formula & space group & case & theory & remark & result \\
\hline
monoclinic ScSb$_3$Se$_4$Te$_2$ & Cm & -1% uniaxial strain along [010] & mTASK & - & hole conductivity effective mass (directional harmonic mean) 0.646 m0 \\
cubic Rb$_2$AgRhF$_6$ & Fm-3m & - & PBEsol & doubtful & hole conductivity effective mass (directional harmonic mean) 6.779 m0 \\
C5H7Cl2N5 & Pnma & - & rVV10 & doubtful & hole conductivity effective mass (directional harmonic mean) 1.792 m0 \\
tetragonal CdLi$_2$SiTe$_4$ & I-42m & - & r2SCAN & - & hole conductivity effective mass (directional harmonic mean) 0.964 m0; G$_{VRH}$ 12.46 GPa; VRH-averaged elastic modulus E 32.77 GPa; C$_{11}$ 44.06 GPa; C$_{12}$ 28.52 GPa \\
trigonal Cd$_3$Zn$_5$S$_6$Te$_2$ & P3m1 & - & r2SCAN & - & hole conductivity effective mass (directional harmonic mean) 0.332 m0 \\
T1-phase sodium metaniobate & - & - & PBEsol & doubtful & hole conductivity effective mass (directional harmonic mean) 1.756 m0 \\
monoclinic C$_{12}$H$_{16}$CdN$_2$S$_8$ & C2/m & - & r2SCAN+D3(BJ) & doubtful & hole conductivity effective mass (directional harmonic mean) 2.942 m0 \\
rhombohedral LaSiO & R-3m & - & PBEsol & - & hole conductivity effective mass (directional harmonic mean) 1.401 m0; 50th-percentile optical transition energy 2.986 eV \\
monoclinic C$_6$H$_4$ClNO & P2$_1$ & at 1.5 GPa & LDA & doubtful & hole conductivity effective mass (directional harmonic mean) 4.251 m0 \\
monoclinic Pb$_3$Be$_3$S$_2$Se$_4$ & Cm & -1.5% uniaxial strain along [010] & r2SCAN & - & hole conductivity effective mass (directional harmonic mean) 0.604 m0; 50th-percentile optical transition energy 4.830 eV; strain energy 1.290 meV/atom; uniaxial stress (tension positive) -1.077 GPa \\
Rb2SeI6 & Fm-3m & - & r2SCAN & doubtful & hole conductivity effective mass (directional harmonic mean) 0.826 m0 \\
orthorhombic SnAl$_2$O$_4$ & Cmcm & - & LDA & doubtful & hole conductivity effective mass (directional harmonic mean) 0.616 m0 \\